Computed values

NbMo2 [Fmmm] by PET-MAD-S 1.6 (machine-learned potential) => cell volume per atom 16.4 A^3/atom
Co2HfSi2 [I4/mmm] by PET-OMat-S (machine-learned potential) => cell volume per atom 13.4 A^3/atom